Calculated properties

Task: estimate the TASK result for gallium vacancy near the heterointerface of pseudomorphic Al₀.₂₅Ga₀.₇₅N grown on GaN(0001) (1.6 Å inside GaN from its N-polar (000-1) interface with Al₀.₂₅Ga₀.₇₅N (interface 2), bonded to 4 N) (remark: one site in one model; the same calculation in HSE06 missed its lab check).
Answer: effective correlation energy U for defect charge q = -1 0.46 eV and effective correlation energy U for defect charge q = -2 0.44 eV

Task: estimate the r²SCAN on HSE06 geometries result for a substitutional palladium impurity at the silicon site (PdSi) in beta-Si₃N₄ (charge +1, spin 1/2, about Cs symmetry, nucleus: Si with 4 N at 1.72 to 1.73 Å, 3.15 Å from the atom with the most spin, mean of 2 alike) (remark: the isotropic part lacks core polarization).
Answer: ²⁹Si isotropic hyperfine coupling constant -7.38 MHz and ²⁹Si anisotropic hyperfine parameter b (with A∥ = a + 2b) -1.22 MHz

Q: What does HSE06 give for an N atom (bonded to 1 Ge at 1.79 Å and 3 Ga at 1.97 to 2.01 Å; bonded to the added Ge; 1.6 Å into the GaN from the interface at the Ga face (0001) of GaN) at a Ga dangling bond (backed by three N) with Ge in place of the Ga (charge +2; 1.2 Å into the GaN from the interface at the Ga face (0001) of GaN) in a stack of SiO₂ on polar GaN surfaces (remark: one small model of the interface)?
A: The IAO partial charge on N in the ground state is -0.87 e.

Q: What does G0W0@ωB97X-D3(BJ)//ωB97X-D3(BJ) give for gaseous Pd(acac) (name: (acetylacetonato)palladium) (remark: not checked against measurements)?
A: The E_B of occupied level 13 (numbered from the HOMO, degenerate levels grouped) is 12.4 eV, the E_B of occupied level 14 (numbered from the HOMO, degenerate levels grouped) is 12.9 eV, the E_B of occupied level 15 (numbered from the HOMO, degenerate levels grouped) is 13.6 eV, the E_B of occupied level 16 (numbered from the HOMO, degenerate levels grouped) is 13.6 eV, the E_B of occupied level 17 (numbered from the HOMO, degenerate levels grouped) is 14.2 eV and the E_B of occupied level 18 (numbered from the HOMO, degenerate levels grouped) is 14.4 eV.

Task: estimate the r²SCAN molecular dynamics result for the recoil ejection of ZrCl from the surface of initially bare monoclinic ZrO2(-111), then modified (O replaced by 2 Cl: 3.0 per nm²) (kick along the outward normal to the group ZrCl as a whole with ligands that it shared with its neighbours, which has 4 Zr-O, 1 Zr-Cl and 1 Cl-Zr bonds to the surface and whose Zr lies 2.35 Å below the highest atom, 1.33 nm² cell at 0 K, one trajectory after a recoil of 21.91 eV, the departing fragment being the kicked atoms with any ligands that hung on them, less any that have broken away).
Answer: drag-back force on the escaping fragment at 89.89 fs 4.07 eV/Å, drag-back force on the escaping fragment at 112.39 fs -2.58 eV/Å, drag-back force on the escaping fragment at 136.26 fs 6.15 eV/Å, drag-back force on the escaping fragment at 173.95 fs 5.36 eV/Å, drag-back force on the escaping fragment at 224.61 fs 1.39 eV/Å and drag-back force on the escaping fragment at 302.43 fs -0.83 eV/Å

Task: estimate the PBEsol ΔSCF on r²SCAN geometries result for a Ti atom (bonded to 5 N at 2.02 to 2.19 Å and 1 Cl at 2.54 Å; bonded to the added Cl; in the electrode's outer plane) at Cl on O's site (2.3 Å into the monoclinic ZrO2(010) from the electrode's outer plane) in a stack of monoclinic ZrO₂(010) slab contacted on both sides by TiN(001) (remark: atoms' shifts narrowly missed their lab check; one small model of the interface; the stack has a lower, rebuilt form; includes a wider rearrangement of the stack; the stack's own moments are left out).
Answer: Ti 2p CLS vs. the same atom with the defect absent -0.18 eV, Ti 2p core-level shift in the initial-state approximation, with respect to the same atom in the absence of the defect -0.19 eV and Ti 2p chemical shift due to final-state effects, relative to the same atom in the defect-free system 0.01 eV

Task: estimate the r²SCAN result for Ti-site Nb in amorphous TiB₂ (unweighted average over sites) (remark: not checked against measurements; a learned potential made the glass).
Answer: E_sub with μ_Nb and μ_Ti set to the bulk elements 0.56 eV

Q: What does r²SCAN+rVV10 give for a loss peak (mostly the O-H stretch of hydrogen-bonded OH bonded to Si) in the infrared difference spectrum (after less before, reacting groups only, field normal to the surface, 20 cm-1 line width) of the step O-H* + O-HfBr3* → (O)2HfBr2* + HBr (earlier: HfBr4 binds at O-H and loses Br as HBr) on a-SiO₂ terminated by OH at an areal density of 4.1 nm⁻² (1.5 nm² per periodic cell) (remark: not checked against measurements; one small patch, and a learned potential made the glass; the product may have lower forms)?
A: The lost infrared intensity, normalised to one cell and quoted for a single line of matching height is 22 km/mol.

Task: estimate the HSE06 result for F on O's site next to In on Hf's site in monoclinic HfO2 (P21/c) (on the O site with 3 Hf neighbours at a mean 2.08 Å, net spin 1 μB at charge -1 and 0 μB at charge -2) (remark: one charge is never the lowest (negative U); it has rearranged away from the named sites; the host also self-traps holes; such energies were too low in their lab check).
Answer: vertical transition energy for radiative hole capture, initial charge state -2 2.35 eV

Task: estimate the r²SCAN result for near-interfacial V_O defect containing 2 added H atoms, a-ZrO₂ on a-Al₂O₃ (0.1 Å deep in a-Al₂O₃, measured from interface 1) (remark: one site in one model; the passivant doesn't stay bonded at the defect; the defect moves or rebonds away from this site; a nearby site is lower; a lower state of another sort isn't counted; its depth differs with its charge; the same calculation in HSE06 missed its lab check).
Answer: (+4/+2) charge transition level above the VBM of amorphous ZrO₂ 2.68 eV

Q: What does r²SCAN+rVV10 give for the ligand transfer F* + TiCl4 → Cl* + TiFCl3, which hands Cl to a top Sn atom (originally bonded to 5 O and 1 F) on fluorinated (110) surface of rutile SnO₂ bearing 9.3 F atoms per nm² (1.29 nm² slab cell) (remark: not checked against measurements; its electronic state is in doubt; sensitive to the slab's thickness)?
A: The energy of the lowest-energy bound state located relative to the separated reactants is -1.20 eV and the reaction energy from the most stable bound state found to the separated products is 0.76 eV.

Task: estimate the r²SCAN result for a Zn atom (bonded to 4 O; 3.37 Å from the defect) at interstitial H (charge -1; as a hydroxyl; nearest metals Zn at 2.6 Å, In at 2.7 Å, Ga at 2.8 Å, Zn at 2.8 Å and In at 2.8 Å) in amorphous In-Ga-Zn oxide (In:Ga:Zn = 5:1:6) (remark: not checked against measurements; a learned potential made the glass; it may ionize in a larger cell; metals trap two of the electrons, and in HSE06 such forms are almost never as stable as charge +1; without the cell's charged background, about 0.2 eV higher per unit of positive charge; with the core hole its sign may differ).
Answer: Zn 1s XPS binding energy shift (initial-state approximation) referenced to the mean of all Zn sites in the defect-free film -0.16 eV and initial-state Zn 1s core-level binding energy shift relative to the same atom in the defect-free structure 0.05 eV

Task: estimate the DD-PBE0 on HSE06 geometries result for Zn-site Tc in wurtzite ZnO (P6_3mc) (charge +3, spin 1, about C3v symmetry, nucleus: Tc with 5 O at 1.83 to 2.11 Å, part of the defect and with the most spin) (remark: transition-metal guests' couplings missed their lab check; the orbital term is left out, and may be large).
Answer: isotropic hyperfine coupling constant a_iso of ⁹⁹Tc -333 MHz and ⁹⁹Tc dipolar hyperfine constant b (A∥ = a + 2b) 63.4 MHz

Q: What does HISS + one-dimensional multiphonon theory with HSE06 coupling give for a germanium vacancy defect (VGe) in rutile GeO₂ (total spin moment of 1 μB in the -3 charge state and 0 μB in the -4 charge state) (remark: from an extrapolated curve; other routes probably dominate; such values missed their lab check badly, and real capture can be far faster)?
A: The hole capture cross section by direct multiphonon emission at 300 K for the defect in charge state -4 is 2.1e-15 cm².

Q: What does LDA give for antipolar orthorhombic (Pbca) ZrO₂ co-doped with 6.25 cat.% Zn and 6.25 cat.% Mo (fully relaxed, single Zr₂₈Zn₂Mo₂O₆₄ SQS) (remark: not checked against measurements)?
A: The minimum pseudocubic lattice parameter is 4.964 Å, the second-longest pseudocubic lattice parameter is 5.018 Å and the length of the longest pseudocubic cell edge is 5.186 Å.

Q: What does r²SCAN give for C on N's site next to Li on Al's site in wurtzite AlN (P63mc) (charge -1, atom: Al with 3 N at 1.87 to 1.93 Å and 1 C at 1.93 Å, 1.9 Å from the defect)?
A: The ground-state Bader charge of Al is 2.37 e and the Δq_Bader(Al) relative to the pristine bulk is -0.03 e.

Task: estimate the HSE06 on r²SCAN geometries result for an O atom (bonded to 3 In and 1 Zn; 3.35 Å from the defect) at an O vacancy (charge 0; the missing O was bonded to 1 In, 1 Ga and 2 Zn; nearest metals Ga at 1.7 Å, Zn at 2.0 Å, In at 2.4 Å, Zn at 2.5 Å and Ga at 3.2 Å) in amorphous In-Ga-Zn-O (In:Ga:Zn = 3:2:1) (remark: such values missed their lab check; a learned potential made the glass).
Answer: nuclear quadrupole coupling constant C_Q of ¹⁷O -2.51 MHz

Task: estimate the r²SCAN result for an added oxygen atom in amorphous Ru₈₀P₂₀ (averaged over cells) (remark: not checked against measurements; a most stable site has a host atom moved to another place, and a lower one may have been missed; a learned potential made the glass).
Answer: zero-point correction to the solution energy at the most stable site (from triplet O2 gas) 0.04 eV and zero-point correction to the activation energy of diffusion -0.03 eV

Task: estimate the optB88-vdW//rev-vdW-DF2 result for IrF3 adsorbed on Ir(100) (remark: the same calculation in rev-vdW-DF2 missed its lab check on binding energies).
Answer: Gibbs free energy change on adsorption (harmonic) at 200 °C and 10 Pa -3.03 eV, Gibbs free energy change on adsorption (harmonic) at 300 °C and 10 Pa -2.75 eV and Gibbs free energy change on adsorption (harmonic) at 400 °C and 10 Pa -2.46 eV

Task: estimate the r²SCAN+rVV10 result for a sliding vdW homobilayer of GaSe (0° twist, initial stacking AbbA BccB, final stacking AbbA CaaC) (at 2 GPa vertical pressure, sites listed from the bottom up, capitals for anions) (remark: not checked against measurements).
Answer: lattice parameter fixed to that of the isolated monolayer 3.751 Å, change in electrostatic potential difference across the slab (vacuum above minus vacuum below) 65.7 mV, switchable 2D polarisation (half the magnitude of the change in vertical dipole per unit area) 0.291 pC/m, sliding energy barrier 30.52 meV per unit cell, activation energy per unit area for layer sliding 2.505 meV/Å^2 and C11 component of the monolayer's 2D stiffness tensor 84.3 N/m

Q: What does r²SCAN give for an ordered alloy with Be substituting for 1 of 16 W atoms in W (Im-3m, no. 229) (neutral W₁₅Be supercell, space group Pm-3m, uniaxial tension along [100], transverse stresses relaxed)?
A: The σ_true (tension, ε = 15%) is 26.3 GPa and the σ_true (tension, ε = 17.5%) is 24.9 GPa.

Q: What does rev-vdW-DF2 give for subsurface interstitial O under the Al-terminated RuAl(100) surface (the most weakly bound atom of an adsorbed layer of 9.8 O atoms/nm² (7 per cell), with the others left on the surface, most stable site up to 2.15 Å deep) (remark: the layer reconstructs the surface, and other reconstructions may be lower; metastable, as a structure with a displaced host atom lies lower)?
A: The Δz of O from the topmost clean-surface atoms (positive outward) is -0.04 Å, the d_min(O–Al) is 1.84 Å, the d_min(O–Ru) is 2.03 Å, the nearest-neighbor O–O distance between this atom and the rest of the layer is 2.44 Å and the O Bader charge is -1.34 e.

Task: estimate the LC-ωPBE-D3(BJ)/SMD//B3LYP-D4 result for the aqueous cleavage of the B-N bond of B(OH)₂-NHBH₂ (a cluster model of boron nitride) by water (pure water, 3 explicit water molecules added, via the associative pathway) (remark: this method missed its lab check; the change with temperature is unreliable; a lower path may exist).
Answer: log10 of the Eyring rate constant per bond (s⁻¹) in pure water at 80 °C -2.2 and log10 of the Eyring rate constant per bond (s⁻¹) in pure water at 160 °C -0.9

Task: estimate the transition-state theory with Eckart tunneling on r²SCAN-D4//ωB97X-D3(BJ) result for the exchange reaction MoH(O)₂Cl(g) + AlH₃(g) → MoH₂(O)₂(g) + AlH₂Cl(g) (remark: not checked against measurements; in ωB97M-V at 300 °C it's limited by collisions, so only an upper bound; one step's saddle wasn't found in DFT; overstated, as the saddle lies below the reactants; the pair may be trapped as a complex).
Answer: log₁₀ of the rate coefficient in cm³ molecule⁻¹ s⁻¹ at 100 °C in the high-pressure limit -9.4, log₁₀ of the rate coefficient in cm³ molecule⁻¹ s⁻¹ at 200 °C in the high-pressure limit -9.3, log₁₀ of the rate coefficient in cm³ molecule⁻¹ s⁻¹ at 300 °C in the high-pressure limit -9.3 and log₁₀ of the rate coefficient in cm³ molecule⁻¹ s⁻¹ at 400 °C in the high-pressure limit -9.3

Task: estimate the r²SCAN result for O substituting for C at the interstitial-type Frank partial in C (Fd-3m, no. 227) (Burgers vector 1/3⟨111⟩, line along ⟨110⟩, fault plane (111), core structure: 5/7 ring, with every atom fourfold, one defect per 10.1 Å of line) (remark: this method missed its lab check in Si).
Answer: defect–dislocation binding energy for q = 0, positive for attraction 4.59 eV, defect–dislocation binding energy for q = +1, positive for attraction 4.18 eV and defect–dislocation binding energy for q = -1, positive for attraction 5.47 eV

Task: estimate the HSE06 result for a palladium interstitial defect (Pdᵢ) in B₄C (Cm, no. 8) (remark: a lower state may be missing; this method missed its lab check).
Answer: minimum stable charge q_min -2 e

Q: What does binary-encounter-Bethe (BEB) theory on G0W0 levels//ωB97X-D3(BJ) give for gaseous Nb(SiH3)Cl4 (name: tetrachloro(silyl)niobium) (remark: not checked against measurements)?
A: The ionization rate constant K_iz for Maxwellian electrons at T_e = 2 eV is 5e-16 m³/s, the ionization rate constant K_iz for Maxwellian electrons at T_e = 3 eV is 4.6e-15 m³/s, the ionization rate constant K_iz for Maxwellian electrons at T_e = 5 eV is 3.2e-14 m³/s and the ionization rate constant K_iz for Maxwellian electrons at T_e = 10 eV is 1.7e-13 m³/s.

Task: estimate the ωB97M-V/SMD//B3LYP-D4 result for the second transition state in the aqueous oxidation of the Ge-Si bond of Ge(OH)-Si at a corner of a ten-atom cage cut from silicon and capped with H, as on a (111) face, with Si elsewhere (a cluster model of SiGe) by H2O2 (3 further explicit waters, etchant at 1 mol/L, multistep oxidation; at this point: Ge-Si breaks).
Answer: WBI of the Ge–Si bond to the leaving group 0.29, IAO atomic charge at the Ge centre 0.03 e and intrinsic atomic orbital (IAO) charge of the departing silicon 0.72 e

Q: What does rev-vdW-DF2 give for a single V adatom on monolayer WS2 (remark: the same calculation in r2SCAN+rVV10 missed its lab check on barriers; a closer site of lower spin may have been missed)?
A: The E_a for hopping along the fast-diffusion direction is 0.670 eV.

Q: What does r²SCAN+rVV10 give for the band of the bend of GeH bonded to Ge and two Si (4 modes per cell) at the reacting site before the step H* + H* → H2(g) (at the two atoms of one dimer (Ge-H and Ge-H)) on Si(001)-2×1 without spectator adsorbates (2.4 nm² per periodic cell) (remark: not checked against measurements)?
A: The infrared band strength per cell for out-of-plane polarisation is 0.1 km/mol.

Q: What does r²SCAN+rVV10//rev-vdW-DF2 give for the reaction SiH4* + Cl* → SiH3* + HCl* on Si-terminated TaSi2(10-12) precovered with 9.2 Cl per nm² (1.53 nm² cell) (remark: the same calculation in rev-vdW-DF2 missed its lab check on clean surfaces' barriers; the layer has a lower arrangement that the search missed; the barrier may be too high, as the path starts above the reactants' lowest state; the surface itself rearranges; the layer rearranges into a higher form than its reference, and a lower one may exist; may include a further rebuilding of the surface; the layer is metastable; only an estimate, as no saddle converged; it binds differently on the clean surface; the clean surface's value is doubtful)?
A: The transition-state destabilization relative to the clean surface, both energies referenced to the gas (positive = less stable) is 3.86 eV.

Task: estimate the optB86b-vdW on r²SCAN geometries result for vacancy-assisted beryllium migration in MoC (P-6m2, no. 187) (on the C sublattice, in a pair with one C vacancy) (remark: not checked against measurements; activation energies built on it missed their lab check).
Answer: migration barrier within the (001) plane 2.28 eV, upper limit on the migration energy for diffusion in all three dimensions 4.25 eV and energy of the highest solute–vacancy exchange transition state above the lowest-energy solute–vacancy pair 0.79 eV